Crystal & Space group & Method & Mean density of states in a window of roughly ±0.4 eV centred on EF [states/eV per atom] \\
\hline
ZrMoN2 & P3m1 & DFT (r2SCAN) & 0.552 \\